Calculated properties

Q: What does r²SCAN give for Eu₂Ti₂O₇ pyrochlore?
A: The shortest Ti–O bond length is 1.97 angstrom and the shortest Eu–O bond length is 2.21 angstrom.

Task: estimate the r²SCAN+rVV10 result for orthorhombic La₂GaAs (lanthanum gallium arsenide) (Cmcm).
Answer: shortest Ga–Ga distance 2.66 angstrom and shortest La–As bond length 3.02 angstrom

Task: estimate the r²SCAN+U+rVV10 result for K2CdCrCl6 (P21/c).
Answer: shortest Cr–Cl bond length 2.41 angstrom, shortest Cd–Cl bond length 2.50 angstrom and shortest K–Cl bond length 3.10 angstrom

Q: What does r²SCAN give for triclinic K₄(H₃PO₄)(HSO₄)₂(SO₄) (P1)?
A: The shortest H–O bond length is 1.01 angstrom, the shortest S–O bond length is 1.46 angstrom, the shortest P–O bond length is 1.49 angstrom and the shortest K–O bond length is 2.68 angstrom.

Q: What does r²SCAN+U give for trigonal LaCrTiO₆ (lanthanum chromium titanium oxide) (P3̄1c)?
A: The shortest Cr–O bond length is 1.86 angstrom, the shortest Ti–O bond length is 1.95 angstrom and the shortest La–O bond length is 2.44 angstrom.

Q: What does r²SCAN+rVV10 give for monoclinic C₇H₇ClCuNO₂ (P2₁/c)?
A: The shortest Cu–Cl bond length is 2.27 angstrom.

Q: What does r²SCAN+U give for rhombohedral ordered Ta₀.₅Nb₀.₅VO₃ (R3)?
A: The shortest Ta–O bond length is 1.96 angstrom, the shortest Nb–O bond length is 2.09 angstrom and the shortest V–O bond length is 2.10 angstrom.

Q: What does r²SCAN give for tetragonal La₃Mo₂N₆ (lanthanum molybdenum nitride) (I4/mmm)?
A: The shortest Mo–N bond length is 1.93 angstrom and the shortest La–N bond length is 2.47 angstrom.

Q: What does r²SCAN give for La3CuAg (Cmcm)?
A: The shortest La–Cu bond length is 3.18 angstrom and the shortest La–Ag bond length is 3.20 angstrom.

Q: What does r²SCAN give for orthorhombic Cu₆Au₅Sb (copper gold antimonide) (Immm)?
A: The shortest Cu–Au bond length is 2.65 angstrom and the shortest Cu–Sb bond length is 2.75 angstrom.

Q: What does r²SCAN give for Nb4AuC2O (P-6m2)?
A: The shortest Nb–C bond length is 2.15 angstrom, the shortest Nb–O bond length is 2.38 angstrom and the shortest Nb–Au bond length is 2.91 angstrom.

Q: What does r²SCAN+U give for BiNiO(AsO4) (P-1)?
A: The shortest As–O bond length is 1.68 angstrom, the shortest Ni–O bond length is 2.04 angstrom and the shortest Bi–O bond length is 2.11 angstrom.

Task: estimate the r²SCAN result for rhombohedral Cs₄PbMg₃F₁₂ (cesium lead magnesium fluoride) (R3̄m).
Answer: shortest Mg–F bond length 1.95 angstrom, shortest Pb–F bond length 2.44 angstrom and shortest Cs–F bond length 3.11 angstrom

Task: estimate the r²SCAN result for ZrAu5 (C2/m).
Answer: shortest Au–Au distance 2.84 angstrom and shortest Zr–Au bond length 2.90 angstrom

Q: What does r²SCAN+rVV10 give for monoclinic RuIrSb₆ (ruthenium iridium antimonide) (C2/m)?
A: The shortest Ru–Sb bond length is 2.61 angstrom and the shortest Ir–Sb bond length is 2.63 angstrom.

Task: estimate the r²SCAN result for tetragonal Pd-Cu-Ga compound PdCu₄Ga₄ (I4/mmm).
Answer: shortest Pd–Ga bond length 2.57 angstrom and shortest Cu–Cu distance 2.59 angstrom

Q: What does r²SCAN+U+rVV10 give for triclinic dichromium pentoxide (P1̄)?
A: The shortest Cr–O bond length is 1.55 angstrom.

Q: What does r²SCAN give for orthorhombic Ni₈Ge₂As (Immm)?
A: The shortest Ni–Ge bond length is 2.34 angstrom and the shortest Ni–As bond length is 2.45 angstrom.

Q: What does r²SCAN+rVV10 give for monoclinic AgAlCl₅ (silver aluminum chloride) (C2/c)?
A: The shortest Al–Cl bond length is 2.12 angstrom and the shortest Ag–Cl bond length is 2.42 angstrom.

Q: What does r²SCAN give for monoclinic NiZr₂S₄ (nickel zirconium sulfide) (Cm)?
A: The shortest Ni–S bond length is 2.19 angstrom and the shortest Zr–S bond length is 2.54 angstrom.

Task: estimate the r²SCAN result for orthorhombic Y-Co-Ru-Al compound Y₂CoRuAl (Imm2).
Answer: shortest Co–Ru bond length 2.41 angstrom, shortest Co–Al bond length 2.54 angstrom and shortest Y–Co bond length 2.93 angstrom

Task: estimate the r²SCAN result for cubic AgFeCr₄Se₈ (silver iron chromium selenide) (F4̄3m).
Answer: shortest Fe–Se bond length 2.43 angstrom, shortest Cr–Se bond length 2.49 angstrom and shortest Ag–Se bond length 2.55 angstrom

Task: estimate the r²SCAN result for cubic Sc-Ni-Ir compound Sc₂NiIr (Fm3̄m).
Answer: shortest Sc–Ir bond length 2.76 angstrom and shortest Sc–Ni bond length 2.76 angstrom

Q: What does r²SCAN give for tetragonal Pr-Fe-Sn compound Pr₆Fe₁₃Sn (I4/mcm)?
A: The shortest Fe–Fe distance is 2.43 angstrom, the shortest Pr–Fe bond length is 3.09 angstrom and the shortest Pr–Sn bond length is 3.40 angstrom.